| formula | system | method | remark | energy level above the valence band of silicon for a vertical change of charge state from +1 to 0 [eV] | relaxation energy after the vertical transition from charge +1 to 0 [eV] | energy level above the valence band of silicon for a vertical change of charge state from 0 to +1 [eV] | relaxation energy after the vertical transition from charge 0 to +1 [eV] | mass-weighted atomic displacement on charge capture or emission, ΔQ (+1/0) [amu^½ Å] |
|---|---|---|---|---|---|---|---|---|
| As on Si's site near the interface of SiO2 on Si(001) (model 3) | 1.6 Å into the amorphous SiO2 from interface 2, at a site bonded to 4 O | hybrid DFT (HSE06) | one site in one model; not converged with the cell's size; this method missed its lab check; includes rebonding | 1.09 | 0.56 | -0.10 | 0.62 | 9.5 |